Task: estimate the transition-state theory on rev-vdW-DF2//r2SCAN+rVV10 result for the reaction HfCp(NMe2)3 → C11H22HfN3* + H* (by C-H scission; HfCp(NMe2)3 = (cyclopentadienyl)tris(dimethylamido)hafnium) at a full inhibitor layer of octylphosphonic acid (bound by OctPO3H2 → PC8H18O3* + ½ H2; 5.4 per nm²), less one molecule per cell, on bare Cu(111) (1.48 nm² cell, gas at 10 Pa) (remark: not checked against measurements; a surface atom is drawn up, over an unknown barrier; from a constrained structure, not a true saddle; its electronic state is in doubt; the final products' energy is unknown; the reference layer relaxed to a lower form; with estimated vibrations).
Answer: common logarithm of the net per-site reaction rate in s⁻¹ at 150 °C, competition from other reactions ignored -52.1, common logarithm of the net per-site reaction rate in s⁻¹ at 250 °C, competition from other reactions ignored -42.6 and common logarithm of the net per-site reaction rate in s⁻¹ at 350 °C, competition from other reactions ignored -36.2

Task: estimate the transition-state theory on rev-vdW-DF2//r2SCAN+rVV10 result for the reaction O-[C10H23Si]* + MoO2Cl2 → O-MoOCl2(O[C10H23Si])* at a full inhibitor layer of (dimethylamino)dimethyl(octyl)silane (bound by SiMe2(nOct)(NMe2) + H* → SiC10H23* + C2H7N; 2.8 per nm²), less one molecule per cell, on amorphous SiO2 surface bearing 4.1 OH groups per nm² (1.45 nm² slab cell, gas phase at 10 Pa) (remark: not checked against measurements; one patch of a glass that a learned potential made; the reference layer relaxed to a lower form; the slab has a lower form; with estimated vibrations).
Answer: log k (base 10, k in s⁻¹) for the surface reaction from the adsorbed state at 400 °C -0.2

Task: estimate the HSE06-D3(BJ)//r2SCAN+rVV10 result for the reaction MoOCl4 → MoCl4* + O* on Si(100)-2×1 fully covered by H–Si–Si–NH2 dimers with the same orientation along the row (in-plane cell area 1.18 nm²) (remark: r2SCAN+rVV10 missed its lab check on barriers).
Answer: TS energy relative to separated reactants -0.84 eV

Q: What does transition-state theory on rev-vdW-DF2//r2SCAN+rVV10 give for the reaction [C2H5S]* + Ru(tmm)(CO)3 → [C2H5S]Ru(tmm)(CO)2* + CO (Ru(tmm)(CO)3 = tricarbonyl(trimethylenemethane)ruthenium) at a full inhibitor layer of diethyl disulfide (bound by Et2S2 → 2 C2H5S*; 2.5 per nm²) on bare Ru(0001) (1.57 nm² cell, gas at 10 Pa) (remark: not checked against measurements; from a constrained structure, not a true saddle; with estimated vibrations)?
A: The log k (base 10, k in s⁻¹) for the surface reaction from the adsorbed state at 250 °C is -19.2.

Q: What does transition-state theory on HSE06-D3(BJ)//r2SCAN+rVV10 give for the reaction GeCl4 → GeCl3* + Cl* on Si0.5Ge0.5(100)-(2×1) with the dangling bond of each dimer atom saturated by one H (1.22 nm² slab cell, gas phase at 10 Pa) (remark: r2SCAN+rVV10 missed its lab check on sticking probabilities; one random arrangement of the alloy; other bonds change too; with estimated vibrations)?
A: The common logarithm of the net per-site reaction rate in s⁻¹ at 150 °C, competition from other reactions ignored is -13.3, the common logarithm of the net per-site reaction rate in s⁻¹ at 250 °C, competition from other reactions ignored is -10.6, the common logarithm of the net per-site reaction rate in s⁻¹ at 350 °C, competition from other reactions ignored is -8.8 and the common logarithm of the net per-site reaction rate in s⁻¹ at 450 °C, competition from other reactions ignored is -7.5.

Q: What does transition-state theory on HSE06-D3(BJ)//r2SCAN+rVV10 give for diethylzinc adsorbed on a full inhibitor layer of butanethiol (bound by BuSH + OH* → C4H9S* + H2O; 3.3 per nm²), less one molecule per cell, on amorphous HfO2 surface bearing 6.7 OH groups per nm² (in-plane cell area 1.19 nm²) (remark: not checked against measurements; one patch of a glass that a learned potential made; with estimated vibrations)?
A: The Arrhenius E_des for intact molecular desorption at 250 °C is 0.67 eV, the common logarithm of k_des in s⁻¹ for the molecularly adsorbed species leaving intact at 150 °C is 9.0, the common logarithm of k_des in s⁻¹ for the molecularly adsorbed species leaving intact at 250 °C is 10.6 and the common logarithm of k_des in s⁻¹ for the molecularly adsorbed species leaving intact at 350 °C is 11.6.

Task: estimate the transition-state theory on r2SCAN+rVV10 result for the reaction Ru(EtCp)2 → C14H17Ru* + H* (by C-H scission; Ru(EtCp)2 = bis(ethylcyclopentadienyl)ruthenium) at a full inhibitor layer of aniline (bound by aniline → C6H6N* + ½ H2; 2.7 per nm²) on W(110) (clean surface) (1.48 nm² slab cell, gas phase at 10 Pa) (remark: not checked against measurements; the inhibitors move aside, over an unknown barrier; with estimated vibrations).
Answer: Arrhenius activation energy of the reaction from the adsorbed state at 250 °C 1.09 eV, log10 A (s⁻¹), reaction from the adsorbed state, 250 °C 12.6, log k (base 10, k in s⁻¹) for the surface reaction from the adsorbed state at 250 °C 2.1, log10(k_−1/s⁻¹) for the reverse step at 250 °C 3.4 and log10 of the reactive sticking coefficient at 250 °C -7.3

Q: What does rev-vdW-DF2//r2SCAN+rVV10 give for the reaction MoO2Cl2 → MoO2Cl* + Cl* at a full inhibitor layer of octylphosphonic acid (bound by OctPO3H2 → PC8H18O3* + ½ H2; 5.0 per nm²), less one molecule per cell, on clean TiN(100) surface (in-plane cell area 1.78 nm²) (remark: not checked against measurements; its electronic state is in doubt)?
A: The reaction energy from the separated reactants to the adsorbed products is 0.45 eV.